DFT results

Crystal  Theory  Remark  Formation energy w.r.t. CH₄(g) + H₂(g) [eV]
CH₃CH₂CH on the (101̄5) surface of ruthenium  RPBE//rev-vdW-DF2  the same calculation in rev-vdW-DF2 missed its lab check  2.42